Computed values

Compound	Space group	Case	Functional	Remark	Result
BeSiSe3	Cm	bands: hse06, direction: fastest, kelvin: 300, field: 100, length: 50	ensemble Monte Carlo (on r²SCAN's valleys corrected by HSE06)	with couplings borrowed from higher states	electron drift velocity v_d at E = 100 kV/cm 1.62 10⁷ cm/s; ensemble-averaged electron energy at a field strength of 100 kV/cm 0.080 eV; average electron transit velocity for the first 50 nm traveled in a 100 kV/cm field 1.56 10⁷ cm/s; electron mobility parallel to the electric field (Monte Carlo) 340 cm2/V·s
Tl2Ta3NbO11	C2/c	-	r²SCAN	-	shear modulus 53 GPa; E-modulus 146 GPa
Sc2O2Se	P-3m1	-	r²SCAN	-	clamped-ion permittivity ε_∞ computed with the r2SCAN functional 6.49
CoBeAl3	Cmcm	spin-orbit: if heavy	r²SCAN	-	r2SCAN resistivity of a square wire of width 8 nm at 300 K, including any spin-orbit correction 25.3 micro-ohm cm